DFT results

crystal  symmetry  case  theory  electronic density of states near the Fermi level (within about 0.4 eV) [states/eV per atom]
Ge4Si11C  Cm  -  DFT-LDA  0.061
barium copper silicide BaCuSi  No. 198  Cs-for-Ba substitution, 1 out of 8  r²SCAN  0.522
lutetium cobalt boride LuCo3B2  No. 191  neutral H at an interstitial site, 36-atom supercell  optB88-vdW  0.563
ordered RhGa0.25Al0.75  No. 123  -  GGA-PBEsol  0.370